Ge3 Nd3 Y2 in P6_3/mcm, No. 193, (10-11) facet by r²SCAN → surface energy σ 1.08 J m-2
Ca1 S2 Sn1 in R-3m, No. 166, (10-17) facet by r2SCAN+rVV10 → surface energy σ 0.37 J m-2
Be7 Co4 Si1 Ti3 in R-3m, No. 166, (10-11) facet by r²SCAN → surface energy σ 2.34 J m-2
Nb3 S3 Se1 in P6_3/m, No. 176, (21-30) facet by r2SCAN+rVV10 → surface energy σ 1.00 J m-2
Ge3 H6 O4 Ru1 Sr12 in Im-3, No. 204, (1 0 0) facet by r²SCAN → surface energy σ 0.96 J m-2
ZrTiN2 in R-3m, (01-12) surface by r²SCAN → surface energy σ 2.13 J m-2
Al2 Ga1 N3 in P6_1, No. 169, (11-20) facet by r²SCAN → surface energy σ 2.22 J m-2
RbFeSe2 in C2/c, (130) surface by r2SCAN+rVV10 → surface energy σ 0.29 J m-2